Simulation summary

| crystal | space group | method | result |
|---|---|---|---|
| Sc<sub>2</sub>HfSe<sub>4</sub> | Cmmm, orthorhombic | r2SCAN+rVV10 | integrated solar absorptance A<sub>sol</sub> of an optically flat surface 60 %; negative of the ratio of the real to the imaginary part of the permittivity at 633 nm 0.00; reflectivity R(λ = 633 nm) 11 %; T<sub>vis</sub> (daylight, 200 nm thick film) 8 %; reflectivity difference ΔR between polarisations at λ = 633 nm 2 points |
| Pd2Cu2Zn3Sn | R-3m | r2SCAN+rVV10 | integrated solar absorptance A<sub>sol</sub> of an optically flat surface 24 %; negative of the ratio of the real to the imaginary part of the permittivity at 800 nm 5.09 |
| Ba<sub>2</sub>Bi<sub>3</sub> | Immm, orthorhombic | r2SCAN+rVV10 | integrated solar absorptance A<sub>sol</sub> of an optically flat surface 52 %; negative of the ratio of the real to the imaginary part of the permittivity at 633 nm 0.00; reflectivity R(λ = 633 nm) 52 % |
| LiPdGa | Pnma | r2SCAN meta-GGA | integrated solar absorptance A<sub>sol</sub> of an optically flat surface 36 %; negative of the ratio of the real to the imaginary part of the permittivity at 633 nm 0.78; reflectivity R(λ = 633 nm) 65 %; T<sub>vis</sub> (daylight, 10 nm thick film) 37 %; reflectivity difference ΔR between polarisations at λ = 633 nm 7 points |